DFT results

an isolated pair of neutral K and Rb atoms (lowest electronic state found, relative to the separate atoms) was studied in scalar-relativistic r2SCAN (remark: not checked against measurements), where its interaction energy (1.2 Å apart) equals 71.18 eV, its interaction energy (1.3 Å apart) equals 51.38 eV, its interaction energy (1.4 Å apart) equals 37.13 eV, its interaction energy (1.5 Å apart) equals 27.03 eV, its interaction energy (1.6 Å apart) equals 19.73 eV and its interaction energy (1.8 Å apart) equals 10.50 eV.

A surface Al atom (bonded to 6 Ru and 4 Al, and to W of the adsorbate; 0.1 Å below the adsorbate-free surface's top heavy atom; one of 2 alike) beside reacted WCl5 (split into Cl3W (on Al and Ru) and 2 × Cl (on Al and Ru)) on RuAl(110) (clean surface) (coverage 1.00 per nm²) was studied in RPBE ΔSCF on r2SCAN+rVV10 geometries (remark: its lab check passed, but had no case like this; other products may be lower), where its core-level Al 2p3/2 binding-energy shift (relative to the substrate's own line) equals 0.30 eV.

Within r2SCAN on r2SCAN+rVV10 geometries, a C atom (in C6H15HfN2; bonded to 3 H and C; 2.5 Å above the adsorbate-free surface's top heavy atom) of the adsorbed product of the step O-Hf(NEtMe)3* → O-Hf(NEtMe)(NMeCHMe)* + HNEtMe (earlier: Hf(NEtMe)4 binds at O-H and loses NEtMe as HNEtMe) on silanol-terminated SiO2 (α-cristobalite, (101) face) with 4.9 single ≡Si–OH sites per nm² (coverage 0.61 per nm²) (remark: the product may have lower forms) is found to have a Bader charge of C (ground state) of 0.03 e, a Bader charge of C (with the core hole, counting its charge) of -1.08 e and an adsorbate's gain of Bader electrons with the core hole (which overstates the charge transfer) of 0.09.

SiH3(NiPr2) on mono-H-terminated Si(100)-(2×1), both dimer atoms carrying one H each (coverage 0.85 per nm², intact) was studied in RPBE-D3//r2SCAN+rVV10 (remark: not checked against measurements), where its adsorption energy (negative if bound) equals -0.40 eV.

Within r2SCAN+rVV10, AsH3 adsorbed on TiN(111) with a full monolayer of O at the next N lattice sites and 1/3 ML H bonded to the O (coverage 1.08 per nm², intact) (remark: not checked against measurements; an idealized termination) is found to have an adsorption energy (negative if bound) of -0.34 eV.

Within PBE0-D3(BJ)/SMD//B3LYP-D4 with no outer waters and a literature proton hydration energy, the dissociation of aqueous [La(HO2)(H2O)7]²⁺ into [La(HO2)(OH)(H2O)6]⁺ and H⁺ (ligand, in any protonation state: peroxide) (remark: the same calculation in ωB97M-V/SMD missed its lab check; the method's mean absolute error on like measurements is 4.1 log units) is found to have a pKa at 25 °C of 14.2.

Within r2SCAN ΔSCF on r2SCAN+rVV10 geometries, a B atom (bonded to 3 F, and to O of the surface) of intact adsorbed BF3 on a-HfO2 functionalized with OH at 6.7 groups/nm² (coverage 0.84 per nm²) (remark: its lab check passed, but had no case like this; one small patch, and a learned potential made the glass; a bond of the surface opens) is found to have a core-level B 1s binding energy (from the vacuum level of the adsorbate-free surface, calibrated to one measured line) of 198.63 eV.

Within r2SCAN ΔSCF on r2SCAN+rVV10 geometries, a surface Mo atom (bonded to O and 10 Mo, and to N of the adsorbate; 1.1 Å below the adsorbate-free surface's top heavy atom) beside intact adsorbed pyridine on O(2×1)/Mo(110) with threefold-hollow adsorption at θ_O = 0.5 (coverage 0.89 per nm²) (remark: its lab check passed, but had no case like this) is found to have a core-level Mo 3d5/2 binding energy (from the Fermi level, calibrated to one measured line) of 228.11 eV, a core-level Mo 3d5/2 binding-energy shift (relative to the substrate's own line) of 0.21 eV, an initial-state part of the Mo 3d5/2 shift (relative to the substrate's own line) of 0.34 eV and a final-state (screening) part of the Mo 3d5/2 shift (relative to the substrate's own line) of -0.13 eV.

Within optB88-vdW//rev-vdW-DF2, HF* on Ir(111) (remark: the same calculation in rev-vdW-DF2 missed its lab check on binding energies) is found to have a harmonic free energy of adsorption at 10 Pa (200 °C) of 0.70 eV, a harmonic free energy of adsorption at 10 Pa (300 °C) of 0.87 eV and a harmonic free energy of adsorption at 10 Pa (400 °C) of 1.05 eV.

Within r2SCAN+rVV10//rev-vdW-DF2, the reaction Ru(Me-amd)* → Ru* + Me-amd* on Ru(0001) (Me-amd: N,N'-dimethylacetamidinate) (remark: the same calculation in rev-vdW-DF2 missed its lab check) is found to have an activation barrier from the adsorbed reactant of 0.27 eV.

the gas-phase dissociative ionization e⁻ + CuHF → CuF + H⁺ + 2 e⁻ was studied in ωB97M-V//ωB97X-D3(BJ) (remark: not checked against measurements), where its thermochemical threshold energy at 0 K equals 15.35 eV.

an isolated Mo adatom on free-standing 1H-phase monolayer MoS2 with one S vacancy in the top surface, strained biaxially by +2% (tensile) was studied in RPBE on r2SCAN+rVV10 geometries (remark: the same calculation in r2SCAN+rVV10 missed its lab check; the top is a crossing of two electronic states), where its energy relative to the free atom (at the transition state for passing through) equals -0.64 eV and its energy relative to an adatom on the pristine sheet (at the transition state for passing through) equals 0.38 eV.

Within transition-state theory on PBE0-D3(BJ), the gas-phase reaction GaMe2(NiPr2) → GaHMe2 + iPrN=CMe2 (remark: not checked against measurements) is found to have a log10 of the high-pressure rate constant in s⁻¹ (200 °C) of -1.9, a log10 of the high-pressure rate constant in s⁻¹ (300 °C) of 0.7 and a log10 of the high-pressure rate constant in s⁻¹ (400 °C) of 2.6.

wurtzite-type AlN with indium substituted on 4.17% of the cation sites (stress-free, one quasi-random Al46In2N48 cell) was studied in HSE06 (remark: this method missed its lab check), where its calculated band gap (counting any defect levels) equals 5.2 eV.

Within r2SCAN, As substituting for Si at the Σ5 (210)[001] symmetric tilt grain boundary in fluorite NiSi2 (one solute atom per 1.30 nm²) (remark: not checked against measurements; the cut leaves faces that lie above the crystal's plain ones) is found to have a Rice-Wang change in the work of separation per solute atom (negative if embrittling) (solute left where the cleavage finds it) of -0.44 eV, a change in the work of separation per area (solute left where the cleavage finds it) of -0.05 J/m² and a free-surface segregation energy from a substitutional site in bulk NiSi2 (negative if bound) (solute left where the cleavage finds it) of -1.14 eV.

The reaction Si-O + NH3 → Si-NH2 + H-O of one molecule with one Si-O bond in Al2SiO5 (amorphous) (at the bond with the lowest transition state found) was studied in r2SCAN+rVV10 (remark: barely checked against measurements; a learned potential made the glass; probably about 0.2 eV too low, to judge by coupled cluster on molecules; the search is unsure in glasses with a metal; the attacked bond doesn't fully break; includes the molecule's move from another atom, where it may react more easily), where its activation barrier (from the molecule's lowest state beside the bond) equals 1.25 eV.